{"compound": "Ga2SbTe2Se2", "space_group": "Cm", "method": "GGA-PBEsol", "remark": "doubtful: the cell and its end members may not have kept one structure", "ΔH_mix relative to Ga2SbSe4 (I4/m) and Ga2SbTe4 (I4/m) [meV/atom]": 9.820}